P21/m ZrTe3(001) on Imma Zn2SnO4(001) [spinel (100)] by r2SCAN+rVV10 (remark: this method failed a lab check: work of separation) → ideal work of separation 0.464 J m⁻²
PtGe(001) with a TiN(100) overlayer, coincidence cell 2 by r2SCAN+rVV10 → ideal work of separation 1.35 J m⁻², closest atomic contact across the interface 2.07 Å, ΔΦ (TiN relative to PtGe) -1.97 eV
Si2CN4(100) with a cubic CdS(110) overlayer by r2SCAN+rVV10 → ideal work of separation 0.645 J m⁻², closest atomic contact across the interface 2.15 Å, interface dipole -0.278 eV
Pm-3m TmMg(110) on Fm-3m CdF2(110) by r2SCAN+rVV10 (remark: this method failed a lab check: work of separation) → ideal work of separation 3.62 J m⁻²
ZnF2(110) with a VTc(110) overlayer by r2SCAN+rVV10 (remark: this method failed a lab check: work of separation) → ideal work of separation 1.32 J m⁻²
PbF4(001) with a PbF2(110) overlayer by r2SCAN+rVV10 → ideal work of separation 0.238 J m⁻², closest atomic contact across the interface 2.67 Å, interface dipole -2.02 eV
P63/mmc Ru(10-10) on I4/mmm BaO2(001) by r2SCAN+rVV10 (remark: this method failed a lab check: work of separation) → ideal work of separation 2.77 J m⁻²
P63/mmc MoS2(0001) on Cmc21 Al4CO4(010) by r2SCAN+rVV10 → ideal work of separation 0.244 J m⁻², closest atomic contact across the interface 2.97 Å, interface dipole 0.194 eV
Fm-3m KCl(100) on R-3m KPrS2(10-14) by r2SCAN+rVV10 → ideal work of separation 0.599 J m⁻², closest atomic contact across the interface 3.04 Å, interface dipole -0.851 eV
BaSe(100) with a TiO2(112) [I41/amd] overlayer by r2SCAN+rVV10 → ideal work of separation 0.376 J m⁻², closest atomic contact across the interface 2.79 Å, interface dipole 0.697 eV
BeTe(110) with a 1T'-MoTe2(001) overlayer by r2SCAN+rVV10 (remark: this method failed a lab check: work of separation) → ideal work of separation 0.203 J m⁻²
Pb(100) with a SrNbO3(010) overlayer by r2SCAN+rVV10 → ideal work of separation 0.994 J m⁻², closest atomic contact across the interface 3.41 Å, ΔΦ (SrNbO3 relative to Pb) -1.58 eV